Computed values

Task: estimate the r²SCAN+rVV10 with HSE06 band edges result for vanadium (V, which isn't a vacancy) on Al's site in Al2SbAs [P-4m2] (an ordered alloy, in the growth that favours it most, with chemical potentials relative to the elements of -0.44 eV for V and -0.3 eV for Al) (remark: the defect may not keep this charge in a larger cell; not checked against measurements).
Answer: defect formation energy ΔHD,q (q = -2, EF = EV) 4.58 eV

Task: estimate the HSE06 ΔSCF on r²SCAN+rVV10 geometries result for a Cl atom (bonded to Si, and to Hf of the surface; Cl-Si 2.14 Å, Cl-surface Hf 2.96 Å) of intact adsorbed SiMeCl3 on HfO2(-111) (monoclinic, hydroxylated, 2.3 terminal OH nm⁻² + 2.3 bridging OH nm⁻²) (coverage 0.76 per nm²) (remark: not checked against measurements; at best metastable, as a reacted form is lower).
Answer: core-level Cl 2p3/2 binding-energy shift (relative to Cl bonded to Si in gaseous SiMeCl3) -1.33 eV

Task: estimate the r2SCAN result for an O atom (neighbours Zn at 1.92 Å (which has 4 O), Ga at 1.96 Å (5 O), Zn at 2.05 Å (4 O), Zn at 2.11 Å (4 O)) in Ga-Zn-O in the amorphous phase (Ga:Zn at. ratio 1:5) (defect-free, quenched sample 6) (remark: not checked against measurements; a learned potential made the glass).
Answer: ΔEB(O 1s, initial state) with respect to the pristine-film O average 0.04 eV

Task: estimate the r²SCAN+rVV10 result for the band of the symmetric C-H stretch of CH3 bonded to Ga (one mode per cell) at the reacting site after the step GaMe3 → GaMe2* + Me* on Mo(110) (clean) (1.1 nm² cell) (remark: the product may have lower forms).
Answer: mean internuclear distance r of the bonds taking part in the stretch 1.093 Å and axial component of the bond's Cartesian interatomic force constant 30.5 eV/Å²